Simulation summary

monoclinic hafnia, niobium–magnesium complex (Nb_Hf–Mg_Hf) | r²SCAN | metastable transition level above valence band (0/-1): 0.17 eV
monoclinic zirconium dioxide, hafnium–chlorine complex (Hf_Zr–Cl_O) | HSE06 (remark: Cl_O–Hf_Zr(+3) has rearranged away from the named sites; the host may rearrange around Cl_O–Hf_Zr(+3)) | metastable transition level above valence band (+3/+2): 0.74 eV | metastable transition level below conduction band (+3/+2): 4.47 eV